Simulation summary

According to MACE-MPA-0 (machine-learned potential), rhombohedral Co$_6$PdPtSi$_8$ [R3] has a shear modulus (Hill average) of 84.07 GPa, a Young's modulus (Hill average) of 224.3 GPa, an elastic constant C11 of 340.2 GPa, an elastic constant C12 of 166.5 GPa, an elastic constant C13 of 161.9 GPa and an elastic constant C33 of 367.4 GPa.
At the GGA-PBEsol level, rhombohedral ScAl$_3$O$_6$ [R3] shows a shear modulus (Hill average) of 119.7 GPa, a Young's modulus (Hill average) of 303.6 GPa, an elastic constant C11 of 410.1 GPa, an elastic constant C12 of 171.3 GPa, an elastic constant C13 of 115.1 GPa and an elastic constant C33 of 356.6 GPa.
At the PET-OMat-S (machine-learned potential) level, tetragonal Sr$_2$SnSbP$_2$ [P4mm] shows a shear modulus (Hill average) of 22.26 GPa, a Young's modulus (Hill average) of 56.32 GPa, an elastic constant C11 of 67.97 GPa, an elastic constant C12 of 38.24 GPa, an elastic constant C13 of 11.44 GPa and an elastic constant C33 of 101.6 GPa.
At the PET-MAD-S 1.6 (machine-learned potential) level, Sc3AlInN5 [P2/m] shows a shear modulus (Hill average) of 143.0 GPa, a Young's modulus (Hill average) of 349.2 GPa, a highest zone-centre vibration of the computed cell of 748.9 cm⁻¹, an energy of mixing from Sc3In2N5 and Sc3Al2N5 in the R-3m structure of 38.82 meV/atom, a Poisson's ratio (Hill average) of 0.221 and a longitudinal speed of sound in a polycrystal of 8.719 km/s.
At the PET-OMAD-S (machine-learned potential) level, monoclinic Mg$_5$AgAuZn$_5$ [Pm] shows a shear modulus (Hill average) of 23.39 GPa, a Young's modulus (Hill average) of 61.57 GPa, a highest zone-centre vibration of the computed cell of 314.8 cm⁻¹ and an energy of mixing from Mg5Ag2Zn5 and Mg5Au2Zn5 in the Pm structure of -4.086 meV/atom.
According to PET-MAD-S 1.6 (machine-learned potential), TaNb3N4 [Imm2] has a shear modulus (Hill average) of 208.3 GPa, a Young's modulus (Hill average) of 498.8 GPa, a Poisson's ratio (Hill average) of 0.197, a longitudinal speed of sound in a polycrystal of 7.497 km/s, a transverse speed of sound in a polycrystal of 4.606 km/s and an elastic Debye temperature of 682.5 K.
According to MACE-MPA-0 (machine-learned potential), cubic antiperovskite Sr$_3$SnO has a shear modulus (Hill average) of 36.87 GPa, a Young's modulus (Hill average) of 87.45 GPa, an elastic constant C11 of 87.51 GPa, an elastic constant C12 of 25.88 GPa, an elastic constant C44 of 41.55 GPa and a Poisson's ratio (Hill average) of 0.186.
At the rigid-ion Morse (force field) level, orthorhombic ordered Sn$_{0.5}$Si$_{0.125}$Ge$_{0.375}$O$_2$ [Immm] shows a shear modulus (Hill average) of 132.2 GPa, a Young's modulus (Hill average) of 337.2 GPa, a highest zone-centre vibration of the computed cell of 926.8 cm⁻¹ and an energy of mixing from SnGeO4 and SnSiO4 in the Cmmm structure of 4.472 meV/atom.
According to PET-OMat-S (machine-learned potential), Fe [Fm-3m] has a shear modulus (Hill average) of 99.91 GPa, a Young's modulus (Hill average) of 229.4 GPa, an elastic constant C11 of 168.6 GPa, an elastic constant C12 of 78.62 GPa, an elastic constant C44 of 169.1 GPa and a Poisson's ratio (Hill average) of 0.148. In the lab, Fe (Im-3m) shows a shear modulus of 81.6 GPa (293 K, soft) and a Young's modulus of 197 GPa (298 K). In the lab, Fe (α) shows a Poisson's ratio of 0.29 (298 K, isotropic solid).
According to PET-MAD-S 1.6 (machine-learned potential), cubic SnS$_2$ [Fd$\bar{3}$m] has a shear modulus (Hill average) of 28.52 GPa, a Young's modulus (Hill average) of 71.22 GPa, an elastic constant C11 of 72.45 GPa, an elastic constant C12 of 34.60 GPa, an elastic constant C44 of 37.55 GPa and a Poisson's ratio (Hill average) of 0.249.
According to PET-OMAD-S (machine-learned potential), rhombohedral Cu$_2$ZrWO$_6$ [R$\bar{3}$] has a shear modulus (Hill average) of 71.59 GPa, a Young's modulus (Hill average) of 192.7 GPa, an elastic constant C11 of 353.1 GPa, an elastic constant C12 of 176.2 GPa, an elastic constant C13 of 156.6 GPa and an elastic constant C33 of 236.2 GPa.
At the MACE-MPA-0 (machine-learned potential) level, cubic ordered Ta$_{0.5}$Nb$_{0.5}$ [Pm$\bar{3}$m] shows a shear modulus (Hill average) of 20.13 GPa, a Young's modulus (Hill average) of 58.16 GPa, an energy of mixing from Nb and Ta in the Im-3m structure of -3.788 meV/atom, a Poisson's ratio (Hill average) of 0.444, a longitudinal speed of sound in a polycrystal of 4.016 km/s and a transverse speed of sound in a polycrystal of 1.272 km/s.
At the MACE-MPA-0 (machine-learned potential) level, monoclinic ordered Mg$_{2.5}$Zn$_{0.5}$Ga$_{0.5}$Al$_{1.5}$O$_6$ [Cm] shows a shear modulus (Hill average) of 47.18 GPa, a Young's modulus (Hill average) of 128.3 GPa, a highest zone-centre vibration of the computed cell of 733.3 cm⁻¹, an energy of mixing from Zn6GaAl3O12 and Mg6GaAl3O12 in the Cm structure of -4.662 meV/atom, a Poisson's ratio (Hill average) of 0.359 and a longitudinal speed of sound in a polycrystal of 7.704 km/s.
At the PET-OMat-S (machine-learned potential) level, trigonal Ta$_2$Nb$_2$CN$_3$ [P3m1] shows a shear modulus (Hill average) of 162.3 GPa, a Young's modulus (Hill average) of 416.7 GPa and a highest zone-centre vibration of the computed cell of 702.8 cm⁻¹.
According to r²SCAN, cubic ordered Al$_{0.75}$In$_{0.25}$N [P$\bar{4}$3m] has a shear modulus (Hill average) of 104.9 GPa, a Young's modulus (Hill average) of 265.8 GPa, an energy of mixing from AlN and InN in the F-43m structure of 59.32 meV/atom, a Poisson's ratio (Hill average) of 0.267, a Vickers hardness (empirical estimate) of 15.84 GPa and a longitudinal speed of sound in a polycrystal of 8.550 km/s.
At the MACE-MPA-0 (machine-learned potential) level, monoclinic ScBSO$_2$ [Cc] shows a shear modulus (Hill average) of 44.78 GPa, a Young's modulus (Hill average) of 119.0 GPa, a highest zone-centre vibration of the computed cell of 1213 cm⁻¹, a Poisson's ratio (Hill average) of 0.329, a longitudinal speed of sound in a polycrystal of 7.485 km/s and a transverse speed of sound in a polycrystal of 3.776 km/s.
At the GGA-PBEsol level, BaPbS2 [R-3m] shows a shear modulus (Hill average) of 27.13 GPa, a Young's modulus (Hill average) of 69.49 GPa, an elastic constant C11 of 85.89 GPa, an elastic constant C12 of 28.76 GPa and an elastic constant C13 of 42.22 GPa.
According to PET-OMat-S (machine-learned potential), tetragonal ordered ScAuSn$_{0.5}$Ge$_{0.5}$ [P$\bar{4}$m2] has a shear modulus (Hill average) of 37.54 GPa, a Young's modulus (Hill average) of 98.36 GPa, an elastic constant C11 of 146.5 GPa, an elastic constant C12 of 40.29 GPa, an elastic constant C13 of 71.14 GPa and an elastic constant C33 of 118.5 GPa.
At the GGA-PBEsol level, cubic ordered PbTe$_{0.25}$S$_{0.75}$ [Pm$\bar{3}$m] (remark: doubtful) shows a shear modulus (Hill average) of 30.08 GPa, a Young's modulus (Hill average) of 76.56 GPa, a Poisson's ratio (Hill average) of 0.273, a longitudinal speed of sound in a polycrystal of 3.498 km/s, a transverse speed of sound in a polycrystal of 1.955 km/s and an elastic Debye temperature of 214.0 K.
According to PET-OMAD-S (machine-learned potential), monoclinic Nb$_4$C$_3$N$_2$ [C2/m] has a shear modulus (Hill average) of 157.6 GPa, a Young's modulus (Hill average) of 384.5 GPa, a highest zone-centre vibration of the computed cell of 724.7 cm⁻¹ and an energy of mixing from Nb4N5 and Nb4C5 in the I4/m structure of 8.647 meV/atom.
At the GGA-PBEsol level, rock-salt CdO shows a shear modulus (Hill average) of 49.12 GPa, a Young's modulus (Hill average) of 132.5 GPa, an elastic constant C11 of 217.6 GPa, an elastic constant C12 of 110.5 GPa, an elastic constant C44 of 46.40 GPa and a Poisson's ratio (Hill average) of 0.349.
At the PET-MAD-S 1.6+D3(BJ) (machine-learned potential) level, monoclinic ordered InTe$_{0.25}$S$_{0.25}$Se$_{0.5}$ [Cm] shows a shear modulus (Hill average) of 14.89 GPa, a Young's modulus (Hill average) of 37.98 GPa, a highest zone-centre vibration of the computed cell of 273.4 cm⁻¹ and an energy of mixing from In2TeSe and In2SSe in the Cm structure of 11.27 meV/atom.
At the GGA-PBEsol level, cubic Ge$_5$C$_3$ [P$\bar{4}$3m] shows a shear modulus (Hill average) of 95.76 GPa, a Young's modulus (Hill average) of 233.0 GPa, a highest zone-centre vibration of the computed cell of 607.8 cm⁻¹, an energy of mixing from C and Ge in the Fd-3m structure of 597.9 meV/atom, a Poisson's ratio (Hill average) of 0.217 and a Vickers hardness (empirical estimate) of 14.46 GPa.
At the MACE-MPA-0 (machine-learned potential) level, rhombohedral ScAlAs$_2$ [R$\bar{3}$m] shows a shear modulus (Hill average) of 41.54 GPa, a Young's modulus (Hill average) of 106.8 GPa, an elastic constant C11 of 137.2 GPa, an elastic constant C12 of 50.56 GPa, an elastic constant C13 of 54.65 GPa and an elastic constant C33 of 154.0 GPa.
At the MACE-MPA-0 (machine-learned potential) level, rock-salt ScN shows a shear modulus (Hill average) of 163.7 GPa, a Young's modulus (Hill average) of 381.8 GPa, an elastic constant C11 of 384.1 GPa, an elastic constant C12 of 94.14 GPa, an elastic constant C44 of 177.4 GPa and a Poisson's ratio (Hill average) of 0.167.
At the MACE-MPA-0+D3(BJ) (machine-learned potential) level, tetragonal Li$_4$SrN$_2$ [I4$_1$/amd] shows a shear modulus (Hill average) of 27.11 GPa, a Young's modulus (Hill average) of 70.79 GPa, an elastic constant C11 of 135.9 GPa, an elastic constant C12 of 13.85 GPa, an elastic constant C13 of 29.76 GPa and an elastic constant C33 of 128.4 GPa.
At the PET-OMat-S (machine-learned potential) level, orthorhombic ordered NiGe$_{0.5}$Si$_{0.5}$ [Pmc2$_1$] shows a shear modulus (Hill average) of 55.98 GPa and a Young's modulus (Hill average) of 149.1 GPa.
According to GGA-PBE, cubic ordered GeTe$_{0.25}$S$_{0.75}$ [Pm$\bar{3}$m] has a shear modulus (Hill average) of 44.47 GPa, a Young's modulus (Hill average) of 106.5 GPa, a highest zone-centre vibration of the computed cell of 148.7 cm⁻¹, a Poisson's ratio (Hill average) of 0.197, a longitudinal speed of sound in a polycrystal of 4.949 km/s and a transverse speed of sound in a polycrystal of 3.039 km/s.
At the MACE-MPA-0 (machine-learned potential) level, trigonal MnNbAs$_2$ [P$\bar{3}$m1] shows a shear modulus (Hill average) of 60.34 GPa, a Young's modulus (Hill average) of 145.1 GPa, an elastic constant C11 of 117.8 GPa, an elastic constant C12 of 27.19 GPa, an elastic constant C13 of 86.76 GPa and an elastic constant C33 of 191.9 GPa.
According to SevenNet-l3i5+D3(BJ) (machine-learned potential), trigonal Hg$_3$Zn$_3$STe$_5$ [P3m1] has a shear modulus (Hill average) of 12.61 GPa, a Young's modulus (Hill average) of 34.61 GPa, an elastic constant C11 of 60.08 GPa, an elastic constant C12 of 39.76 GPa, an elastic constant C13 of 31.15 GPa and an elastic constant C33 of 83.53 GPa.
At the PET-OMat-S (machine-learned potential) level, Zr3Ag3Sn2 [P4mm] shows a shear modulus (Hill average) of 31.99 GPa, a Young's modulus (Hill average) of 85.76 GPa, an elastic constant C11 of 123.2 GPa, an elastic constant C12 of 67.99 GPa, an elastic constant C13 of 77.79 GPa and an elastic constant C33 of 113.0 GPa.
At the SevenNet-0+D3(BJ) (machine-learned potential) level, Hf4Se7Te [Pm] shows a shear modulus (Hill average) of 19.10 GPa, a Young's modulus (Hill average) of 49.12 GPa and a Poisson's ratio (Hill average) of 0.286.